First-principles data

At the PBEsol+DMFT level, Mn2Li5Ga (space group Pbam) (on the lattice of Mn2Ag5Ga) shows a largest screened d-shell local moment in the paramagnetic phase of 3.653 μ_B and a highest instantaneous on-site magnetic moment of the d electrons of 3.740 μ_B.

At the HISS level, SnIn2Rh2 (space group P-3m1, #164) shows a DOS within ~0.2 eV of EF of 0.305 states/eV per atom, a GH of 60.49 GPa, an E_VRH of 159.5 GPa, an elastic stiffness c11 of 223.9 GPa, an elastic stiffness c12 of 112.4 GPa and an elastic stiffness c13 of 101.5 GPa.